Task: estimate the r²SCAN result for ZnSiPSb [Cc] ((001)-plane biaxial strain: -0.75%).
Answer: maximum distance from Si to its first-shell neighbors 2.569 angstrom and out-of-plane strain normal to (001) 0.697 %

Q: What does HSE give for open-framework elemental silicon (Si24) (-0.8% [010] uniaxial strain)?
A: The maximum distance from Si to its first-shell neighbors is 2.376 angstrom and the mean ε_trans is 0.172 %.

Task: estimate the r²SCAN result for Ge3Si3C2 [Pmm2].
Answer: maximum distance from Si to its first-shell neighbors 2.318 angstrom

Task: estimate the r²SCAN result for orthorhombic PtSi [Pnma] (-1% uniaxial strain along [001]).
Answer: maximum distance from Si to its first-shell neighbors 2.868 angstrom and mean ε_trans 0.350 %

Q: What does r²SCAN give for Sn2Pb3Si3 [Cmm2]?
A: The maximum distance from Si to its first-shell neighbors is 2.719 angstrom.

Task: estimate the r²SCAN result for Si3C2 [Cm] ((001)-plane biaxial strain: -0.8%).
Answer: maximum distance from Si to its first-shell neighbors 2.348 angstrom and out-of-plane strain normal to (001) 0.587 %

Task: estimate the r²SCAN result for TiMoGe2Si2 [Amm2].
Answer: maximum distance from Si to its first-shell neighbors 2.718 angstrom

Task: estimate the HSE result for Cu2ZnSiS2Te2 [C2] ((001)-plane biaxial strain: +1.5%).
Answer: maximum distance from Si to its first-shell neighbors 2.175 angstrom and out-of-plane strain normal to (001) -1.446 %

Q: What does r²SCAN give for NbMo4Si [Amm2] (+1% [001] uniaxial strain)?
A: The maximum distance from Si to its first-shell neighbors is 3.226 angstrom and the mean ε_trans is -0.333 %.

Q: What does HSE give for MgZnSi2Sb3P [P1] (-0.8% [001] uniaxial strain)?
A: The maximum distance from Si to its first-shell neighbors is 2.598 angstrom and the mean ε_trans is 0.208 %.

Task: estimate the GGA-PBEsol result for Si3C [C2/m] ((001)-plane biaxial strain: -0.75%).
Answer: maximum distance from Si to its first-shell neighbors 2.585 angstrom

Q: What does r²SCAN give for PdNi3Si4 [Amm2] ((100)-plane biaxial strain: -2%)?
A: The maximum distance from Si to its first-shell neighbors is 2.829 angstrom and the out-of-plane strain normal to (100) is 2.588 %.

Q: What does r2SCAN+D3(BJ) give for SiTe2 (silicon ditelluride) [Ibam] ((001)-plane biaxial strain: +0.75%)?
A: The maximum distance from Si to its first-shell neighbors is 2.522 angstrom and the out-of-plane strain normal to (001) is -0.014 %.

Task: estimate the r²SCAN result for SrCu2SiSSe3 [P1].
Answer: maximum distance from Si to its first-shell neighbors 2.302 angstrom

Q: What does r²SCAN give for ordered Sn0.5Ge0.25Si0.25 [Fmm2] ((100)-plane biaxial strain: -0.5%)?
A: The maximum distance from Si to its first-shell neighbors is 2.615 angstrom and the out-of-plane strain normal to (100) is 0.351 %.

Q: What does GGA-PBEsol give for SiC [Imm2] (+2.25% biaxial strain in the (010) plane)?
A: The maximum distance from Si to its first-shell neighbors is 1.962 angstrom and the out-of-plane strain normal to (010) is -0.781 %.